[HSE06] Li3VTe4 (P-43m): theoretical Eg^dir = 2.077 eV, harmonic mean of the directional hole effective masses = 1.058 m_0